β-Si3N4(0001) with 6.0 NH2 and 6.0 NH per nm², C atom (in C5H5Ru; bonded to H, 2 C and Ru; one of 5 alike) of the adsorbed product of the step N-H* + RuCp2 → N-Ru(C5H5)* + CpH, coverage 0.67 per nm² / r2SCAN ΔSCF on r2SCAN+rVV10 geometries (remark: its lab check passed, but had no case like this; the product may have lower forms) / C 1s core-level binding energy (CLBE, from the surface's pre-adsorption vacuum level, aligned to one measured peak): 288.94 eV
bare Ru(0001), C atom (bonded to 2 H and 2 C; one of 2 alike) of intact adsorbed (benzene)(1,3-cyclohexadiene)ruthenium, coverage 0.99 per nm² / PBEsol ΔSCF on r2SCAN+rVV10 geometries (remark: its lab check passed, but had no case like this; partly dissociated, with a bond stretched by over 18%; at best metastable, as a reacted form is lower; the hole is probably overscreened in this small cell; a charge-transfer final state, so the main line may lie higher) / Fermi-referenced C 1s XPS binding energy calibrated to a single measured peak: 284.96 eV
clean TiN(100), C atom (bonded to 3 C and Ru; one of 2 alike) of intact adsorbed tricarbonyl(2,3-dimethylbutadiene)ruthenium, surface coverage 0.86 nm⁻² / r2SCAN ΔSCF on r2SCAN+rVV10 geometries (remark: its lab check passed, but had no case like this; a charge-transfer final state, so the main line may lie higher) / Fermi-referenced C 1s XPS binding energy calibrated to a single measured peak: 285.46 eV
OH-terminated α-cristobalite SiO2(101) bearing 4.9 single Si–OH groups per square nanometer, C atom (in a molecule with no bond to the surface; bonded to 3 H and C) of intact adsorbed butanal, surface coverage 0.61 nm⁻² / r2SCAN ΔSCF on r2SCAN+rVV10 geometries (remark: its lab check passed, but had no case like this; at best metastable, as a reacted form is lower) / C 1s core-level binding energy (CLBE, from the surface's pre-adsorption vacuum level, aligned to one measured peak): 290.44 eV
clean CoSi2(111) surface with Si–Co–Si trilayer termination, C atom (bonded to 3 H and C; one of 2 alike) of intact adsorbed iPrOH, surface coverage 0.91 nm⁻² / PBEsol ΔSCF on r2SCAN+rVV10 geometries (remark: its lab check passed, but had no case like this; the hole is probably overscreened in this small cell) / Fermi-referenced C 1s XPS binding energy calibrated to a single measured peak: 285.48 eV
(111) surface of iridium with 25% of its fcc hollows occupied by oxygen in a 2×2 superstructure, C atom (bonded to 2 H, C and S) of intact adsorbed BuSH, surface coverage 0.98 nm⁻² / PBEsol ΔSCF on r2SCAN+rVV10 geometries (remark: its lab check passed, but had no case like this) / Fermi-referenced C 1s XPS binding energy calibrated to a single measured peak: 284.70 eV
am-HfO2 with a surface OH concentration of 6.7 per nm², C atom (bonded to 3 H and C; one of 3 alike) of intact adsorbed NEt3, surface coverage 0.84 nm⁻² / HSE06 ΔSCF on r2SCAN+rVV10 geometries (remark: its lab check passed, but had no case like this; one small patch, and a learned potential made the glass) / C 1s core-level binding energy (CLBE, from the surface's pre-adsorption vacuum level, aligned to one measured peak): 289.65 eV
hydroxylated α-Al2O3(0001) surface with 15.3 bridging OH groups per nm², C atom (in C8H10O2Ru; bonded to 3 C and Ru; one of 2 alike) of the adsorbed product of the step Ru(dmbd)(CO)3 → Ru(dmbd)(CO)2* + CO (dmbd = 2,3-dimethylbutadiene), surface coverage 0.73 nm⁻² / PBEsol ΔSCF on r2SCAN+rVV10 geometries (remark: its lab check passed, but had no case like this; the product may have lower forms) / C 1s core-level binding energy (CLBE, from the surface's pre-adsorption vacuum level, aligned to one measured peak): 289.93 eV